Calculated properties

orthorhombic PbZn2O3 (Immm), 2.5 GPa
functional: DFT-HSE06
calculated band gap: 2.75 eV

BaPtSn (P213)
functional: SG4
calculated band gap: 0.00 eV

Bi2YS4Cl (C2/m)
functional: TASK
calculated band gap: 2.73 eV

tetragonal NbAl2Co (I4/mmm), (001)-layered antiferromagnetic order
functional: rMS-RPBEl
calculated band gap: 0.00 eV

trigonal ZnBeSeTe (P3m1)
functional: TASK
calculated band gap: 2.45 eV

tetragonal LaLuV2O8 (I-4m2), under biaxial strain of -0.8% in the (100) plane
functional: DFT-HSE06
calculated band gap: 4.47 eV

orthorhombic YLuAu2In4 (Amm2), same cell size and shape as YLuNi2In4
functional: DFT-PBEsol
calculated band gap: 0.00 eV

BeCd3S4 (I-42m), +2% uniaxial strain along [110], other dimensions held
functional: rSCAN
calculated band gap: 1.98 eV